{"compound": "orthorhombic NiPdCo2", "space_group": "No. 65", "method": "EAM (force field)", "isotropic shear modulus μ (Hill approximation) [GPa]": 58.67, "Young's modulus E in the Hill approximation [GPa]": 157.6, "Poisson's ratio (Voigt–Reuss–Hill average)": 0.343, "longitudinal wave speed c_L in a polycrystal [km/s]": 5.053, "v_t (polycrystal) [km/s]": 2.470, "θ_D^el [K]": 358.7}
{"compound": "hexagonal MoTiS4", "space_group": "No. 187", "method": "PBE+D3(BJ)", "mean atomic volume [Å³ per atom]": 17.7}